DFT results

According to r2SCAN meta-GGA, tetragonal AuPt in P4/nmm, no. 129 has an a of 2.818 angstrom and a lattice parameter c of 8.233 angstrom.